First-principles data

Formula; Space group; Case; Method; Remark; Result
alpha-Al2O3; R-3c, #167; oxygen-hafnium pair (O(i)–Hf(Al)), charge +2, spin 1/2, about C1 symmetry, nucleus: O with 4 Al at 1.88 to 2.08 Å and 1 O at 2.16 Å, 2.16 Å from the atom with the most spin; r2SCAN on HSE06 geometries; in a test radical the isotropic part was over 25% off the all-electron value; "isotropic part of the ¹⁷O hyperfine tensor -47.2 MHz; anisotropic ¹⁷O hyperfine coupling constant b (A∥ = a + 2b) -41.5 MHz"
monoclinic HfO2; P21/c, #14; scandium at the hafnium position (Sc(Hf)), charge +1, spin 1, about C1 symmetry, nucleus: O with 1 Sc at 2.16 Å and 2 Hf at 2.16 to 2.23 Å, with the most spin; HSE06; a lower, rearranged state exists; "isotropic part of the ¹⁷O hyperfine tensor -22.5 MHz; anisotropic ¹⁷O hyperfine coupling constant b (A∥ = a + 2b) -61.0 MHz; ¹⁷O quadrupole coupling constant -14.5 MHz; η_Q 0.11; spin-up minus spin-down electron count in the atom's Voronoi cell 0.823 electrons; s contribution to the site's PAW-sphere spin magnetisation 0.012 electrons"
HfZrO4; Pc; C on O's site next to Si on Hf's site, polar orthorhombic phase, Hf and Zr in alternate (001) planes, charge +1, spin 1/2, on the O site with 2 Hf and 1 Zr at a mean 2.11 Å, about C1 symmetry, nucleus: O with 1 C at 1.44 Å, 1 Hf at 2.13 Å and 2 Zr at 2.26 to 2.87 Å, 1.44 Å from the atom with the most spin; HSE06; -; "isotropic part of the ¹⁷O hyperfine tensor -6.79 MHz; anisotropic ¹⁷O hyperfine coupling constant b (A∥ = a + 2b) -13.2 MHz; ¹⁷O quadrupole coupling constant -7.69 MHz; η_Q 0.69; spin-up minus spin-down electron count in the atom's Voronoi cell 0.076 electrons; s contribution to the site's PAW-sphere spin magnetisation 0.001 electrons"